DFT results

We ran r2SCAN with HSE06 band edges on S-site N (NS) in barium copper tin sulfide (BaCu₂SnS₄) (P3₁21, trigonal) (6c position, (x, y, z) = (0.11, 0.77, 0.5), growth chemical potentials minimizing the defect's E_form) and found that its defect formation energy of the +1 charge state for EF at the valence band edge is 3.94 eV, its defect formation energy of the 0 charge state for EF at the valence band edge is 3.00 eV and its defect formation energy of the -1 charge state for EF at the valence band edge is 3.79 eV.
When the (111) surface of Ba3SiI2 (Fddd) (ending in Ba over I, from the bulk band edges) is calculated with HSE06, the ionization potential is 2.58 eV.
When a native N interstitial (Nᵢ) in Al₂C₃N₆ (R-3c, rhombohedral) is calculated with r2SCAN with HSE06 band edges, the number of unpaired spins in charge state +1 is 0.00, the number of unpaired spins in charge state 0 is 1, the number of unpaired spins in charge state -1 is 0.00 and the number of unpaired spins in charge state -3 is 0.00.
When the W–vacancy complex (WHf–VHf) in hafnium zirconate (HfZrO₄) (Pc, monoclinic) (chemically ordered alloy) is calculated with r²SCAN (remark: some electrons of W_Hf–v_Hf(-7) may be the host's own; W_Hf–v_Hf(-7) may not be converged; W_Hf–v_Hf can rearrange into a lower defect; a level of W_Hf–v_Hf may be missing), the metastable E(6−/7−) - E_VBM is 4.44 eV.
We ran r²SCAN on MgBa₂B₆O₁₂ (10-11) (R-3, rhombohedral) (O-terminated, with O and 2 B beneath) and found that its filled surface-state position with respect to the VB maximum is 0.22 eV, its unoccupied surface-state position below the conduction band edge is 0.26 eV and its isotropic part of the surface stress tensor (positive for tension) is -1.1 N/m.
When triclinic bismuth nickel oxide (-1 1 2) (terminated by 2 O, with 2 O and O beneath, from the bulk band edges) is calculated with r2SCAN+U, the ionization potential is 6.02 eV.
We ran r²SCAN on PtV (1 0 1) (P4/mmm, tetragonal) (PtV-terminated, with PtV beneath) and found that its site-projected magnetic moment of the outermost V atoms is 1.77 μ_B.
When the Ga–N complex (GaZn–NO) in indium gallium zinc oxide (InGaZnO₄) (P2/m, monoclinic) (chemically ordered alloy) is calculated with HSE06 (remark: Ga_Zn–N_O(+4) may not be converged; shallow levels aren't counted), the max. stable charge state is 4 e.
We ran r2SCAN+rVV10 on SnHgAg₂Te₂Se₂ (1 0 0) (C2, monoclinic) (terminated by half a plane of Ag, with Te beneath) and found that its isotropic part of the surface stress tensor (positive for tension) is 0.4 N/m.
When AlCdCuTe₃ (0 1 0) (Cm, monoclinic) (AlCdCuTe3-terminated, with AlCdCuTe3 beneath, from the bulk band edges) is calculated with HSE06, the ionization potential is 5.18 eV.
We ran r²SCAN on Zr on Al's site in wurtzite AlN (P63mc) and found that its E(+/0) - E_VBM is 4.07 eV and its E(0/−) - E_VBM is 4.66 eV.
We ran HSE06 on Cu₂SrGeS₄ (10-10) (P3₂21, trigonal) (terminated by half a plane of S, with Ge beneath, from the bulk band edges) and found that its ionization potential is 5.51 eV.